Calculated properties

Task: estimate the HSE06 result for orthorhombic RbKAgBi [Ama2].
Answer: calculated minimum direct energy gap 1.51 eV and calculated band gap with SOC 1.02 eV

Q: What does r²SCAN+rVV10 give for monoclinic Y₂PtSe₄ [P2₁/c]?
A: The calculated minimum direct energy gap is 1.21 eV.

Task: estimate the HSE06 result for rhombohedral VSiO₃ [R3̄].
Answer: calculated minimum direct energy gap 4.76 eV, density 4.66 g/cm3 and E_compound − E_competing phases 109 meV per atom

Q: What does HSE06 give for monoclinic Bi₅Fe₇O₁₈ [C2]?
A: The calculated minimum direct energy gap is 2.70 eV.

Task: estimate the r²SCAN+U result for ZrV2O6 [C2/m].
Answer: calculated minimum direct energy gap 1.14 eV

Task: estimate the r²SCAN+U result for CuMn(CO3)2 [P-1].
Answer: calculated minimum direct energy gap 1.19 eV

Q: What does HSE06 give for triclinic CuSn(OH)₆ [P1̄]?
A: The calculated minimum direct energy gap is 3.86 eV.

Q: What does r²SCAN give for orthorhombic BaCrS₃ [Immm]?
A: The calculated minimum direct energy gap is 0.74 eV.

Task: estimate the HSE06 result for TlCuCd3Zn7Co2S13 [Cm].
Answer: calculated minimum direct energy gap 0.94 eV

Q: What does HSE06 give for tetragonal Al₂WO₆ [P4₂/mnm]?
A: The calculated minimum direct energy gap is 3.14 eV, the density is 6.43 g/cm3 and the E_compound − E_competing phases is 42 meV per atom.

Q: What does r²SCAN give for monoclinic Lu₂Zn₂O₅ [P2₁/c]?
A: The calculated minimum direct energy gap is 1.67 eV.

Task: estimate the HSE06 result for triclinic SrMo₆Se₆ [P1̄].
Answer: calculated minimum direct energy gap 0.34 eV

Q: What does r²SCAN+rVV10 give for monoclinic LaNbS₄ [P2₁/c]?
A: The calculated minimum direct energy gap is 1.39 eV.

Q: What does r²SCANh give for trigonal ZnTiN₂ [P3m1]?
A: The calculated minimum direct energy gap is 2.32 eV, the density is 5.57 g/cm3 and the E_compound − E_competing phases is 45 meV per atom.

Q: What does r²SCAN give for monoclinic LaSmSiO₅ [P2₁/c] (remark: 4f levels left out)?
A: The calculated minimum direct energy gap is 5.15 eV.

Task: estimate the r²SCAN+rVV10 result for orthorhombic Sc₂WN₄ [Imma].
Answer: calculated minimum direct energy gap 1.73 eV